Calculated properties

| formula | method | result |
|---|---|---|
| SnS doped to 10^19.55 cm⁻³ with sodium and grown at 550 °C with the anion chemical potential a fraction 1 of the way from the anion-poor to the anion-rich limit | VASP (PBEsol) | log10 of the hole concentration in cm⁻³ 19.91; log₁₀(compensating charge density/cm⁻³) 13.15; log₁₀ solid solubility (cm⁻³) 20.55; supersaturation of the dopant -0.338 eV |
| InSe doped to 10^16.2 cm⁻³ with zinc and grown at 600 °C with the anion chemical potential a fraction 0.7 of the way from the anion-poor to the anion-rich limit | Our DFT code (r2SCAN) | log10 of the hole concentration in cm⁻³ 16.09; log₁₀(compensating charge density/cm⁻³) 15.39; log₁₀ solid solubility (cm⁻³) 17.75; supersaturation of the dopant -0.297 eV |
| crystal of CuGaS2 grown at anion share 0.95, copper share 1 and a temperature of 950 °C, with beryllium doping of 10^20.08 per cm³ | Our DFT code (r2SCAN) | log10 of the hole concentration in cm⁻³ 20.95; log₁₀(compensating charge density/cm⁻³) 17.33; supersaturation of the dopant -0.333 eV |
| Ge:Ga (N_Ga = 10^20.63 cm⁻³, T_growth = 900 °C) | VASP (PBEsol with hybrid band edges) | log10 of the hole concentration in cm⁻³ 20.63; log₁₀ solid solubility (cm⁻³) 20.67 |
| CdTe doped to 10^17.3 cm⁻³ with arsenic and grown at 420 °C with the anion chemical potential a fraction 0.2 of the way from the anion-poor to the anion-rich limit | VASP (PBEsol) | log10 of the hole concentration in cm⁻³ 17.24; acceptor ionisation energy 0.0498 eV; log₁₀ solid solubility (cm⁻³) 18.64; supersaturation of the dopant -0.250 eV |
| AlSb, doped with 10^19.3 cm⁻³ Zn, grown at 400 °C with anion share 0.45 and 10^−3 bar of hydrogen, annealed at 350 °C | VASP (PBEsol) | log10 of the hole concentration in cm⁻³ 19.30; acceptor ionisation energy 0.0303 eV; supersaturation of the dopant -0.144 eV |
| WSe2 doped to 10^20.7 cm⁻³ with niobium and grown at 1100 °C with the anion chemical potential a fraction 0.8 of the way from the anion-poor to the anion-rich limit | Our DFT code (r2SCAN) | log10 of the hole concentration in cm⁻³ 20.70; acceptor ionisation energy 0.0823 eV; log₁₀ solid solubility (cm⁻³) 21.03; supersaturation of the dopant -0.224 eV |
| ZnTe doped to 10^20.5 cm⁻³ with lithium and grown at 1000 °C with the anion chemical potential a fraction 1 of the way from the anion-poor to the anion-rich limit | HSE (33% exact exchange) defect energies in mass action | log10 of the hole concentration in cm⁻³ 19.74 |